First-principles data

Formula & Case & Functional & Remark & Result \\
\hline
an adlayer of CH3O on Si/Ti-terminated C54-TiSi2(131) (axes a < b < c) & 1.11 nm² cell & RPBE//rev-vdW-DF2 & not checked against measurements; the surface itself rearranges & average formation energy ΔE$_{form}$ per adsorbed species at 8.1 adsorbates/nm², with gaseous CH$_4$, H$_2$O and H$_2$ as references 0.79 eV \\
atomic carbon overlayer on the Mo/Si-terminated tetragonal MoSi$_2$(110) surface & supercell area of 1.25 nm² & optB88-vdW//rev-vdW-DF2 & not checked against measurements; the surface itself rearranges; lies above a mixture of thinner and denser layers in rev-vdW-DF2; may be far too high, as forms that rebuild the surface were set aside & E$_{form}$ per adsorbate (mean, 8.0 nm⁻², reference states CH$_4$(g), H$_2$(g)) 2.41 eV \\
molybdenum (111) surface with adsorbed SiCl & supercell area of 1.2 nm² & RPBE//rev-vdW-DF2 & - & average formation energy ΔE$_{form}$ per adsorbed species at 0.8 adsorbates/nm², with gaseous SiH$_4$, HCl and H$_2$ as references -2.29 eV; average formation energy ΔE$_{form}$ per adsorbed species at 5.8 adsorbates/nm², with gaseous SiH$_4$, HCl and H$_2$ as references -2.40 eV; average formation energy ΔE$_{form}$ per adsorbed species at 6.7 adsorbates/nm², with gaseous SiH$_4$, HCl and H$_2$ as references -2.22 eV; average formation energy ΔE$_{form}$ per adsorbed species at 7.5 adsorbates/nm², with gaseous SiH$_4$, HCl and H$_2$ as references -2.09 eV; average formation energy ΔE$_{form}$ per adsorbed species at 10.0 adsorbates/nm², with gaseous SiH$_4$, HCl and H$_2$ as references -1.65 eV; average formation energy ΔE$_{form}$ per adsorbed species at 10.8 adsorbates/nm², with gaseous SiH$_4$, HCl and H$_2$ as references -1.52 eV \\
ruthenium (10$\bar{1}$1) surface with adsorbed HCOO & supercell area of 0.93 nm² & rev-vdW-DF2 & - & average formation energy ΔE$_{form}$ per adsorbed species at 1.1 adsorbates/nm², with gaseous H$_2$O, CH$_4$ and H$_2$ as references 0.52 eV; average formation energy ΔE$_{form}$ per adsorbed species at 2.2 adsorbates/nm², with gaseous H$_2$O, CH$_4$ and H$_2$ as references 0.52 eV; average formation energy ΔE$_{form}$ per adsorbed species at 3.2 adsorbates/nm², with gaseous H$_2$O, CH$_4$ and H$_2$ as references 0.54 eV; average formation energy ΔE$_{form}$ per adsorbed species at 4.3 adsorbates/nm², with gaseous H$_2$O, CH$_4$ and H$_2$ as references 0.53 eV; average formation energy ΔE$_{form}$ per adsorbed species at 5.4 adsorbates/nm², with gaseous H$_2$O, CH$_4$ and H$_2$ as references 0.57 eV; average formation energy ΔE$_{form}$ per adsorbed species at 6.5 adsorbates/nm², with gaseous H$_2$O, CH$_4$ and H$_2$ as references 0.59 eV \\